Task: estimate the RPBE//rev-vdW-DF2 result for the reaction MoCp2Cl2* + Al* → MoCp2Cl* + AlCl* on Mo(110) precovered with 14.3 Al per nm² (1.75 nm² cell) (remark: the barrier may be too high, as the path starts above the reactants' lowest state; a lower path, on which other bonds change too, may exist).
Answer: activation barrier with respect to the separately adsorbed reactants 1.10 eV

Q: What does RPBE//rev-vdW-DF2 give for the reaction HCOOH* + Cl* → HCOO* + HCl* on Ru(0001) precovered with 5.9 Cl per nm² (1.02 nm² cell) (remark: the saddle is mainly another motion than the bond's breaking)?
A: The activation barrier with respect to the separately adsorbed reactants is 1.01 eV, the E_a,rev (from separately adsorbed products) is 0.58 eV and the ΔΔE_TS (covered − clean, each vs. gas phase) is 0.69 eV.

Task: estimate the rev-vdW-DF2 result for the reaction ScCp2Cl* + SiH3* → ScCp2* + SiH3Cl* on Sc/Si-terminated ScSi(010) (axes c < a < b) (remark: this method missed its lab check).
Answer: activation barrier with respect to the separately adsorbed reactants 1.56 eV

Task: estimate the optB88-vdW//rev-vdW-DF2 result for the reaction IrF6* + H* → IrF5* + HF* on Si-terminated IrSi(011) (axes b < a < c) precovered with 10.2 H per nm² (1.57 nm² cell) (remark: the same calculation in rev-vdW-DF2 missed its lab check on clean surfaces' barriers; the barrier may be too low, as DFT didn't follow the whole path; DFT didn't follow the whole path; further bonds break past the saddle).
Answer: activation barrier with respect to the separately adsorbed reactants 1.50 eV

Task: estimate the optB88-vdW//rev-vdW-DF2 result for the surface step CH2CCH(CH2)O* + O* → CH2CH(O)CCH* + OH* on the (100) face of iridium (remark: the same calculation in rev-vdW-DF2 missed its lab check).
Answer: activation barrier with respect to the separately adsorbed reactants 0.87 eV

Task: estimate the RPBE//rev-vdW-DF2 result for the surface step CH2CCH2* + O* → CH2CCH* + OH* on the (111) face of platinum.
Answer: activation barrier with respect to the separately adsorbed reactants 1.29 eV

Task: estimate the optB88-vdW//rev-vdW-DF2 result for the surface step CHCHCCHCH* + O* → CHCHCCHC* + OH* on the (100) face of rhodium (remark: the same calculation in rev-vdW-DF2 missed its lab check).
Answer: activation barrier with respect to the separately adsorbed reactants 0.81 eV

Task: estimate the RPBE//rev-vdW-DF2 result for the reaction Al(CH3)* + H* → Al* + CH4* on Al/Cu-terminated θ-CuAl2(101).
Answer: activation barrier with respect to the separately adsorbed reactants 1.67 eV